Computed values

[PBE] antifluorite Be2B (Fm-3m), Ni substituting for Be, 1 in 32: density of states within about 0.4 eV of the Fermi level = 0.240 states/eV per atom